Calculations on IrAg [P4/nmm, tetragonal] with r2SCAN yield a formation energy of 0.03 eV/atom.
Calculations on MnFeF6 [P1] with r²SCAN+U yield a formation energy of -2.70 eV/atom.
Calculations on Ti3O5 [C2/c, monoclinic] with HSE06 yield a formation energy of -3.06 eV/atom. Measurements on Ti3O5 (C2/m) find a formation enthalpy of -2459.4 kJ/mol, or -3.1862 eV/atom (298 K).
With r2SCAN, we obtain for LiNbFeAl [F-43m, cubic] a formation energy of -0.14 eV/atom.